Calculated properties

r2SCAN+rVV10 predicts that V3In intermetallic (space group P4/mmm, No. 123) has a density of states within about 0.4 eV of the Fermi energy of 0.733 states/eV per atom. WC predicts that Hf2TaNbSi2 (hafnium tantalum niobium silicide) (space group Immm, No. 71) has a density of states within about 0.4 eV of the Fermi energy of 0.494 states/eV per atom. HISS predicts that Hf4TaW3Si4 (hafnium tantalum tungsten silicide) (space group I-42m, No. 121) (-1.5% equibiaxial strain in (001)) (remark: doubtful) has a density of states within about 0.4 eV of the Fermi energy of 0.333 states/eV per atom. HSE06 gives VNbMoP3 (vanadium niobium molybdenum phosphide) (space group R3, No. 146) a density of states within about 0.4 eV of the Fermi energy of 0.379 states/eV per atom. r2SCAN+SOC predicts that Nb4Au intermetallic (space group Fmmm, No. 69) has a density of states within about 0.4 eV of the Fermi energy of 0.899 states/eV per atom. WC gives PtMg2 intermetallic (space group Fm-3m, No. 225) (remark: doubtful) a density of states within about 0.4 eV of the Fermi energy of 0.319 states/eV per atom. AM05 predicts that CrPd4Au (space group Pmmm) has a density of states within about 0.4 eV of the Fermi energy of 1.088 states/eV per atom, a spin polarization near EF of 40.26 % and a highest spin magnetic moment among all atomic sites of 3.002 Bohr magnetons. HSE06 predicts that RuCo2NiSi8 (ruthenium cobalt nickel silicide) (space group P4/mmm, No. 123) (+3% biaxial strain in (001), no Poisson relaxation) has a density of states within about 0.4 eV of the Fermi energy of 0.287 states/eV per atom. PBEsol predicts that Ir4PdAuZn6 (space group I4/mmm) (+2% uniaxial strain along [001], other dimensions held) has a density of states within about 0.4 eV of the Fermi energy of 0.507 states/eV per atom, a ΔE vs. the undeformed cell of 4.352 meV atom⁻¹ and a uniaxial stress σ (positive in tension) of 4.831 GPa. OFR2 gives W2Nb2S4Te3Se (space group Pm) a density of states within about 0.4 eV of the Fermi energy of 0.420 states/eV per atom. r2SCAN gives Cu4SO3 (space group I-42m, No. 121) a density of states within about 0.4 eV of the Fermi energy of 0.505 states/eV per atom, an ω_max(Γ) of the simulation cell of 520.0 cm^-1 and an energy relative to the composition-weighted average of CuO and CuS in their P42/mmc forms of 74.44 meV atom⁻¹. HSE06 predicts that Pd2Ag2Ga intermetallic (space group Fmmm, No. 69) has a density of states within about 0.4 eV of the Fermi energy of 0.230 states/eV per atom and an ω_max(Γ) of the simulation cell of 222.9 cm^-1. r2SCAN gives Y2ScN2 (space group Cm) a density of states within about 0.4 eV of the Fermi energy of 0.369 states/eV per atom, an ω_max(Γ) of the simulation cell of 532.9 cm^-1 and an energy relative to the composition-weighted average of Sc3N2 and Y3N2 in their P-3m1 forms of 57.14 meV atom⁻¹. PBEsol+SOC gives PtCo2NiGe2 (space group Pmm2) a density of states within about 0.4 eV of the Fermi energy of 0.962 states/eV per atom, a highest spin magnetic moment among all atomic sites of 0.891 Bohr magnetons and a maximum absolute site-resolved orbital moment m_orb of 0.102 Bohr magnetons. r2SCAN-L predicts that Pd9MgZn2 intermetallic (space group P-3m1, No. 164) has a density of states within about 0.4 eV of the Fermi energy of 0.876 states/eV per atom and an energy relative to the composition-weighted average of Pd3Zn and Pd3Mg in their Pm-3m forms of 2.037 meV atom⁻¹. rVV10+SOC predicts that NiPt4 (space group C2/m) has a density of states within about 0.4 eV of the Fermi energy of 1.376 states/eV per atom, a highest spin magnetic moment among all atomic sites of 0.683 Bohr magnetons and a maximum absolute site-resolved orbital moment m_orb of 0.059 Bohr magnetons.